Task: estimate the DFT-PBEsol result for Ti replacing Sc (Ti_Sc) in ScPt₂Zn₃ [No. 191] (sublattice concentration 1/6).
Answer: average DOS within approximately ±0.4 eV of the Fermi level 0.497 states/eV per atom, degree of spin polarisation around E_F -0.23 % and largest atomic spin magnetic moment 0.219 μB